Calculated properties

Crystal, Space group, Case, Method, Remark, Result
hexagonal CdTe, -, native Cd interstitial, r2SCAN+rVV10 with HSE06 band edges, further charges may be stable, unpaired-spin count for q = +2 0.00; unpaired-spin count for q = +1 1; unpaired-spin count for q = 0 0.00
NaCaSiO3(OH), P21, interstitial O, r2SCAN with HSE06 band edges, further charges may be stable, unpaired-spin count for q = +1 1; unpaired-spin count for q = 0 0.00; unpaired-spin count for q = -2 0.00
PtSiSb, "Pbca, orthorhombic", N atom occupying a Sb lattice site, r2SCAN with HSE06 band edges, further charges may be stable, unpaired-spin count for q = -1 1
AgPbAsS3, P21/c, As vacancy, r2SCAN with HSE06 band edges, -, unpaired-spin count for q = +2 1; unpaired-spin count for q = +1 0.00; unpaired-spin count for q = -1 0.00; unpaired-spin count for q = -3 0.00
Mg2VN3, Cmc21, interstitial H, r2SCAN with HSE06 band edges, -, unpaired-spin count for q = +1 0.00; unpaired-spin count for q = 0 1; unpaired-spin count for q = -1 0.00
KGeO(PO4), Pna21, "C on O's site, site 4a at 0.11 0.81 0.53", r2SCAN with HSE06 band edges, -, unpaired-spin count for q = +2 0.00; unpaired-spin count for q = +1 1; unpaired-spin count for q = 0 0.00; unpaired-spin count for q = -1 1; unpaired-spin count for q = -2 0.00
tetragonal BiOCl, "P4/nmm, tetragonal", missing Cl atom, r2SCAN+rVV10 with HSE06 band edges, further charges may be stable, unpaired-spin count for q = +1 0.00; unpaired-spin count for q = 0 1; unpaired-spin count for q = -1 0.00
Cu2InAlSe4, "I-42m, tetragonal", Sn atom occupying an In lattice site, r2SCAN with HSE06 band edges, -, unpaired-spin count for q = +1 0.00; unpaired-spin count for q = 0 1
Cs2CdSn3Se8, "P212121, orthorhombic", "Co atom occupying a Sn lattice site, 4a site at (0.23, 0.43, 0.98)", r2SCAN+rVV10 with HSE06 band edges, -, unpaired-spin count for q = +1 0.00; unpaired-spin count for q = -1 4; unpaired-spin count for q = -2 3
zincblende MgSe, -, missing Se atom, r2SCAN+rVV10 with HSE06 band edges, -, unpaired-spin count for q = +2 0.00; unpaired-spin count for q = +1 1; unpaired-spin count for q = 0 0.00
GaAlN2, "P3m1, trigonal", Mg atom occupying an Al lattice site, r2SCAN with HSE06 band edges, further charges may be stable, unpaired-spin count for q = 0 1; unpaired-spin count for q = -1 0.00
rutile MgF2, P42/mnm, interstitial F, r2SCAN with HSE06 band edges, -, unpaired-spin count for q = +1 0.00; unpaired-spin count for q = 0 1; unpaired-spin count for q = -1 0.00
K2Mg2AsP, "P4mm, tetragonal", O atom occupying a P lattice site, r2SCAN+rVV10 with HSE06 band edges, -, unpaired-spin count for q = +1 0.00; unpaired-spin count for q = 0 1
InSbS, "C2/m, monoclinic", missing S atom, r2SCAN+rVV10 with HSE06 band edges, -, unpaired-spin count for q = 0 0.00; unpaired-spin count for q = -1 1; unpaired-spin count for q = -2 0.00
CuZn2AlS4, I-42m, Si on Al's site, r2SCAN with HSE06 band edges, -, unpaired-spin count for q = +1 0.00; unpaired-spin count for q = 0 1; unpaired-spin count for q = -1 0.00
zinc-blende GaAs, F-43m, C on Ga's site, r2SCAN with HSE06 band edges, -, unpaired-spin count for q = +1 0.00; unpaired-spin count for q = 0 1; unpaired-spin count for q = -1 0.00